Na2CaBiH (P4/mmm) by r2SCAN shifted to the HSE06 gap -> calculated absorption threshold measured from the band-gap energy 1.11 eV, energy at which direct absorption first reaches 10 per micrometre 2.10 eV, α at 589 nm (direct transitions only) 10 per μm, theoretical maximum power conversion efficiency of a 0.5 μm thick solar cell from direct absorption 7.6 %
Rb3BiPu2Se6 (No. 12) by r2SCAN+rVV10 shifted to the HSE06 gap -> calculated absorption threshold measured from the band-gap energy 0.14 eV, energy at which direct absorption first reaches 10 per micrometre 4.11 eV, α at 589 nm (direct transitions only) 0.00 per μm, theoretical maximum power conversion efficiency of a 0.5 μm thick solar cell from direct absorption 6.2 %
KPbVBr6 (No. 163) by r2SCAN+U+rVV10 shifted to the HSE06 gap -> calculated absorption threshold measured from the band-gap energy 0.00 eV, energy at which direct absorption first reaches 10 per micrometre 2.30 eV, α at 589 nm (direct transitions only) 0.00 per μm, theoretical maximum power conversion efficiency of a 0.5 μm thick solar cell from direct absorption 15.7 %
C14H11BrClNO (No. 2) by r2SCAN+rVV10 shifted to the HSE06 gap -> calculated absorption threshold measured from the band-gap energy 0.00 eV, energy at which direct absorption first reaches 10 per micrometre 2.93 eV, α at 589 nm (direct transitions only) 0.00 per μm, theoretical maximum power conversion efficiency of a 0.5 μm thick solar cell from direct absorption 5.5 %
Ba2PaScAs4 (No. 10) by r2SCAN+rVV10 shifted to the HSE06 gap -> calculated absorption threshold measured from the band-gap energy 0.26 eV, energy at which direct absorption first reaches 10 per micrometre 1.31 eV, α at 589 nm (direct transitions only) 37 per μm, theoretical maximum power conversion efficiency of a 0.5 μm thick solar cell from direct absorption 9.0 %
Fr2PdP2 (No. 63) by r2SCAN+rVV10 shifted to the HSE06 gap -> calculated absorption threshold measured from the band-gap energy 0.67 eV, energy at which direct absorption first reaches 10 per micrometre 2.17 eV, α at 589 nm (direct transitions only) 3.2 per μm, theoretical maximum power conversion efficiency of a 0.5 μm thick solar cell from direct absorption 13.2 %
Zr3TiSe8 (R-3m) by r2SCAN+rVV10 shifted to the HSE06 gap -> calculated absorption threshold measured from the band-gap energy 0.46 eV, energy at which direct absorption first reaches 10 per micrometre 1.55 eV, α at 589 nm (direct transitions only) 46 per μm, theoretical maximum power conversion efficiency of a 0.5 μm thick solar cell from direct absorption 14.6 %
Cu3MoO3F3 (No. 146) by r2SCAN shifted to the HSE06 gap -> calculated absorption threshold measured from the band-gap energy 0.03 eV, energy at which direct absorption first reaches 10 per micrometre 2.15 eV, α at 589 nm (direct transitions only) 6.4 per μm, theoretical maximum power conversion efficiency of a 0.5 μm thick solar cell from direct absorption 23.9 %
Cs4Li2BiSb (No. 187) by r2SCAN+rVV10 shifted to the HSE06 gap -> calculated absorption threshold measured from the band-gap energy 0.27 eV, energy at which direct absorption first reaches 10 per micrometre 1.79 eV, α at 589 nm (direct transitions only) 27 per μm, theoretical maximum power conversion efficiency of a 0.5 μm thick solar cell from direct absorption 25.6 %
Ba2AsI (R-3m) by r2SCAN+rVV10 shifted to the HSE06 gap -> calculated absorption threshold measured from the band-gap energy 0.02 eV, energy at which direct absorption first reaches 10 per micrometre 2.49 eV, α at 589 nm (direct transitions only) 6.0 per μm, theoretical maximum power conversion efficiency of a 0.5 μm thick solar cell from direct absorption 26.0 %
V3O4F2 (No. 1) by r2SCAN+U shifted to the HSE06 gap -> calculated absorption threshold measured from the band-gap energy 0.03 eV, energy at which direct absorption first reaches 10 per micrometre 1.35 eV, α at 589 nm (direct transitions only) 35 per μm, theoretical maximum power conversion efficiency of a 0.5 μm thick solar cell from direct absorption 31.7 %
Ba2YGaTe5 (No. 36) by r2SCAN+rVV10 shifted to the HSE06 gap -> calculated absorption threshold measured from the band-gap energy 0.15 eV, energy at which direct absorption first reaches 10 per micrometre 2.74 eV, α at 589 nm (direct transitions only) 4.8 per μm, theoretical maximum power conversion efficiency of a 0.5 μm thick solar cell from direct absorption 27.5 %
Cd4SeF6 (No. 166) by r2SCAN shifted to the HSE06 gap -> calculated absorption threshold measured from the band-gap energy 0.02 eV, energy at which direct absorption first reaches 10 per micrometre 3.27 eV, α at 589 nm (direct transitions only) 2.2 per μm, theoretical maximum power conversion efficiency of a 0.5 μm thick solar cell from direct absorption 29.8 %
SrAuScS3 (No. 62) by r2SCAN shifted to the HSE06 gap -> calculated absorption threshold measured from the band-gap energy 0.04 eV, energy at which direct absorption first reaches 10 per micrometre 2.65 eV, α at 589 nm (direct transitions only) 7.3 per μm, theoretical maximum power conversion efficiency of a 0.5 μm thick solar cell from direct absorption 17.4 %
KBiSn2Br8 (No. 10) by r2SCAN+rVV10 shifted to the HSE06 gap -> calculated absorption threshold measured from the band-gap energy 0.32 eV, energy at which direct absorption first reaches 10 per micrometre 2.92 eV, α at 589 nm (direct transitions only) 0.00 per μm, theoretical maximum power conversion efficiency of a 0.5 μm thick solar cell from direct absorption 9.4 %
Tl3BiSb2Te6 (No. 12) by r2SCAN+rVV10 shifted to the HSE06 gap -> calculated absorption threshold measured from the band-gap energy 0.45 eV, energy at which direct absorption first reaches 10 per micrometre 1.27 eV, α at 589 nm (direct transitions only) 120 per μm, theoretical maximum power conversion efficiency of a 0.5 μm thick solar cell from direct absorption 8.1 %
CaNTe (No. 14) by r2SCAN+rVV10 shifted to the HSE06 gap -> calculated absorption threshold measured from the band-gap energy 0.19 eV, energy at which direct absorption first reaches 10 per micrometre 3.16 eV, α at 589 nm (direct transitions only) 0.00 per μm, theoretical maximum power conversion efficiency of a 0.5 μm thick solar cell from direct absorption 10.0 %
Ag3Ru(NH3)6(CN)6·2H2O (No. 2) by r2SCAN+rVV10 shifted to the HSE06 gap -> calculated absorption threshold measured from the band-gap energy 2.32 eV, energy at which direct absorption first reaches 10 per micrometre 4.76 eV, α at 589 nm (direct transitions only) 0.00 per μm, theoretical maximum power conversion efficiency of a 0.5 μm thick solar cell from direct absorption 1.6 %
Au2ZrTe3 (No. 12) by r2SCAN+rVV10 shifted to the HSE06 gap -> calculated absorption threshold measured from the band-gap energy 0.04 eV, energy at which direct absorption first reaches 10 per micrometre 1.41 eV, α at 589 nm (direct transitions only) 34 per μm, theoretical maximum power conversion efficiency of a 0.5 μm thick solar cell from direct absorption 22.7 %
GaMoO4 (No. 109) by r2SCAN+U shifted to the HSE06 gap -> calculated absorption threshold measured from the band-gap energy 0.15 eV, energy at which direct absorption first reaches 10 per micrometre 3.50 eV, α at 589 nm (direct transitions only) 0.00 per μm, theoretical maximum power conversion efficiency of a 0.5 μm thick solar cell from direct absorption 11.8 %
K2CaUSe4 (No. 10) by r2SCAN+rVV10 shifted to the HSE06 gap -> calculated absorption threshold measured from the band-gap energy 0.57 eV, energy at which direct absorption first reaches 10 per micrometre 3.32 eV, α at 589 nm (direct transitions only) 0.00 per μm, theoretical maximum power conversion efficiency of a 0.5 μm thick solar cell from direct absorption 5.4 %
RbTl3Br6 (No. 14) by r2SCAN+rVV10 shifted to the HSE06 gap -> calculated absorption threshold measured from the band-gap energy 0.10 eV, energy at which direct absorption first reaches 10 per micrometre 2.49 eV, α at 589 nm (direct transitions only) 0.00 per μm, theoretical maximum power conversion efficiency of a 0.5 μm thick solar cell from direct absorption 14.0 %
KBiMgS3 (No. 11) by r2SCAN shifted to the HSE06 gap with spin–orbit coupling -> calculated absorption threshold measured from the band-gap energy 0.16 eV, energy at which direct absorption first reaches 10 per micrometre 2.48 eV, α at 589 nm (direct transitions only) 0.00 per μm, theoretical maximum power conversion efficiency of a 0.5 μm thick solar cell from direct absorption 14.8 %
At2Cl (C2) by r2SCAN shifted to the HSE06 gap with spin–orbit coupling -> calculated absorption threshold measured from the band-gap energy 0.31 eV, energy at which direct absorption first reaches 10 per micrometre 1.80 eV, α at 589 nm (direct transitions only) 25 per μm, theoretical maximum power conversion efficiency of a 0.5 μm thick solar cell from direct absorption 23.3 %
BaLaAuTeSe2 (No. 63) by r2SCAN+rVV10 shifted to the HSE06 gap -> calculated absorption threshold measured from the band-gap energy 0.45 eV, energy at which direct absorption first reaches 10 per micrometre 2.87 eV, α at 589 nm (direct transitions only) 0.72 per μm, theoretical maximum power conversion efficiency of a 0.5 μm thick solar cell from direct absorption 17.3 %
K3Y3HfSe8 (No. 166) by r2SCAN+rVV10 shifted to the HSE06 gap -> calculated absorption threshold measured from the band-gap energy 0.40 eV, energy at which direct absorption first reaches 10 per micrometre 3.35 eV, α at 589 nm (direct transitions only) 0.00 per μm, theoretical maximum power conversion efficiency of a 0.5 μm thick solar cell from direct absorption 8.2 %
Mg3UN4 (No. 139) by r2SCAN shifted to the HSE06 gap with spin–orbit coupling -> calculated absorption threshold measured from the band-gap energy 0.53 eV, energy at which direct absorption first reaches 10 per micrometre 3.48 eV, α at 589 nm (direct transitions only) 0.00 per μm, theoretical maximum power conversion efficiency of a 0.5 μm thick solar cell from direct absorption 4.9 %
Ag2CuTaTe4 (P-42m) by r2SCAN+rVV10 shifted to the HSE06 gap -> calculated absorption threshold measured from the band-gap energy 0.62 eV, energy at which direct absorption first reaches 10 per micrometre 2.54 eV, α at 589 nm (direct transitions only) 0.00 per μm, theoretical maximum power conversion efficiency of a 0.5 μm thick solar cell from direct absorption 10.9 %
DyPaMoO6 (No. 102) by r2SCAN shifted to the HSE06 gap (remark: 4f levels left out) -> calculated absorption threshold measured from the band-gap energy 0.06 eV, energy at which direct absorption first reaches 10 per micrometre 1.97 eV, α at 589 nm (direct transitions only) 13 per μm, theoretical maximum power conversion efficiency of a 0.5 μm thick solar cell from direct absorption 18.7 %
HgPdBr6 (No. 12) by r2SCAN+rVV10 shifted to the HSE06 gap -> calculated absorption threshold measured from the band-gap energy 0.35 eV, energy at which direct absorption first reaches 10 per micrometre 1.70 eV, α at 589 nm (direct transitions only) 48 per μm, theoretical maximum power conversion efficiency of a 0.5 μm thick solar cell from direct absorption 23.2 %
YbAcS3 (Cmcm) by r2SCAN shifted to the HSE06 gap -> calculated absorption threshold measured from the band-gap energy 0.04 eV, energy at which direct absorption first reaches 10 per micrometre 1.96 eV, α at 589 nm (direct transitions only) 46 per μm, theoretical maximum power conversion efficiency of a 0.5 μm thick solar cell from direct absorption 25.3 %
Li4Tb3ErTe8 (No. 166) by r2SCAN+rVV10 shifted to the HSE06 gap (remark: 4f levels left out) -> calculated absorption threshold measured from the band-gap energy 1.26 eV, energy at which direct absorption first reaches 10 per micrometre 2.84 eV, α at 589 nm (direct transitions only) 0.030 per μm, theoretical maximum power conversion efficiency of a 0.5 μm thick solar cell from direct absorption 4.5 %